| Compound | Space group | Case | Functional | Remark | Result | observed |
|---|---|---|---|---|---|---|
| VCrH | Cm | +4.5% (001) biaxial strain | LDA | - | theoretical E_g 0.00 eV | - |
| Y₂CdSe₄ | Fd-3m | at a pressure of 1.5 GPa | PET-OMat-S (machine-learned potential) | - | volume 28.6 A^3/atom | - |
| BiFeO₃ | R3m | - | PBE | - | magnetic moment per atom 0.67 μB/atom | BiFeO3 (perovskite): saturation moment per atom 0.01 μB (in a saturating field, 5 K, weak ferromagnetism of canted antiferromagnet, epitaxial film, SQUID magnetometry) |
| HgZnSe₂ | P3m1 | under biaxial strain of +1.6% in the (10-10) plane, other dimensions fixed | MACE-MPA-0 (machine-learned potential) | - | strain-induced change in total energy 4.573 meV atom⁻¹; average in-plane stress (σ_xx + σ_yy)/2 (tensile > 0) 1.627 GPa | - |
| WZr₄C₅ | R-3m | - | PBE | - | average DOS within approximately ±0.2 eV of the Fermi level 0.235 states/eV per atom | - |
| Al₂Ga₂PAs₃ | Pm | - | PET-OMat-S (machine-learned potential) | - | volume 22.9 A^3/atom | - |
| Rb₅Cl₄I | P4/mmm | at a pressure of 1.5 GPa | PBE+D2 | - | theoretical E_g 4.17 eV | - |
| B₂AsSb | P-4m2 | -2% (001) biaxial strain | LDA | without LO-TO splitting | maximum zone-center phonon frequency (no LO-TO splitting) 708 1/cm | - |
| HfTe₂ | P-3m1 | - | PBE+D3(BJ) | - | volume 28.7 A^3/atom | - |
| CuZn₂GaSe₄ | R3m | +2% (0001) biaxial strain | PBEsol | - | volume 22.9 A^3/atom | - |
| SrBa₂F₆ | P-3m1 | - | r2SCAN | - | Hill shear modulus 27.24 GPa; VRH-averaged elastic modulus E 71.62 GPa; second-order elastic constant C11 98.50 GPa; second-order elastic constant C12 47.27 GPa; second-order elastic constant C13 46.04 GPa | - |
| CdO | Fm-3m | - | r2SCAN | - | crystallographic density D_x 8.087 g/cm^3; mean nearest-neighbor separation 2.362 Å; lattice constant a 4.725 Å; ⟨d_NN⟩ (Cd site, 6-fold coordination) 2.362 Å | density 8.15 g/cm³ (293 K, crystalline), a = 4.7 Å |
| baddeleyite-type HfO₂ | - | - | r2SCAN | doubtful: it includes the strain energy of another functional's geometry | total-energy difference E − E_Pca21 -20.72 meV atom⁻¹ | - |
| Ba₃FeN₃ | P6₃/m | - | HSE06 | - | largest local spin magnetic moment μ_spin 1.940 μ_B | - |
| O3-type NaCrS2 | R-3m | -3% biaxial strain in the (0001) plane | PBEsol | - | largest local spin magnetic moment μ_spin 2.843 μ_B; strain-induced change in total energy 15.76 meV atom⁻¹; average in-plane stress (σ_xx + σ_yy)/2 (tensile > 0) -4.861 GPa | unstrained NaCrS2 (R-3m): ordered moment 2.48 μB (for Cr, powder neutron diffraction) |
| Ru2CoNi2Si10 | R3m | - | PBEsol | - | average DOS within approximately ±0.4 eV of the Fermi level 0.342 states/eV per atom | - |
| Ti₂Ru₃RhAl₂ | P4/mmm | - | PBE | - | theoretical E_g 0.00 eV | - |
| HfZrTi2O8 | Pm | +1.6% biaxial strain in the (001) plane, other dimensions held | PBE | - | electron band mass 1.09 m_e | - |
| RuCoRh | P3m1 | - | PBE | - | density of states at the Fermi level 1.234 states/eV per atom; mean Fermi speed 3.960 10⁵ m/s; spin polarization near the Fermi level -18.24 %; largest local spin magnetic moment μ_spin 1.526 μ_B | - |
| Pb₃ZrTi₂O₉ | Pm | - | r2SCAN | doubtful | m_h* (harmonic average over directions) 0.557 m_e | - |
| ScSb₃Se₂Te₄ | - | two-dimensional crystal, in-plane uniaxial ε = +4.8%, ⊥ shortest lattice translation, other dimensions kept constant | HSE06 | - | theoretical E_g 1.16 eV | - |
| TaN | I41md | -2% biaxial strain in the (001) plane | r2SCAN | - | lattice constant a 2.848 Å; c 10.35 Å; crystallographic density D_x 15.43 g/cm^3; mean nearest-neighbor separation 2.185 Å; min. N–1NN distance 2.185 Å; maximum distance from N to its first-shell neighbors 2.247 Å | unstrained TaN (hexagonal, P-62m): density 14.1 g/cm³ (directly measured, not X-ray density) |
| double perovskite Ba₂ScNbO₆ | - | - | HSE06 | - | theoretical E_g 4.22 eV | - |
| full-Heusler Co₂MnSi | - | - | PBE | - | average DOS within approximately ±0.2 eV of the Fermi level 0.300 states/eV per atom; mean Fermi speed 5.185 10⁵ m/s; spin polarization near the Fermi level 99.70 %; largest local spin magnetic moment μ_spin 2.877 μ_B | ordered moment 3.6 μB (L21, for Mn) |